r2SCAN+rVV10 gives one adsorbed W atom on an Cu(110) substrate (remark: this method missed its lab check on metal adatoms; functionals disagree on its spin; one such structure, met by chance) an adsorption energy from the free atom, once it has entered or rearranged the surface of -4.914 eV.